Calculated properties

| compound | space group | system | functional | isotropic hyperfine parameter a for ¹⁷O [MHz] | anisotropic part b of the ¹⁷O hyperfine interaction (A∥ = a$_{iso}$ + 2b) [MHz] | atomic spin population (Voronoi partitioning) [electrons] |
|---|---|---|---|---|---|---|
| alpha-aluminium oxide | No. 167 | Hf$_{\mathrm{Al}}$-V$_{\mathrm{Al}}$ complex, charge -1, spin 1/2, about C1 symmetry, nucleus: O with 4 Al at 1.86 to 2.02 Å, 2.5 Å from the atom with the most spin | PBEsol on HSE06 geometries | -9.87 | -20.7 | 0.127 |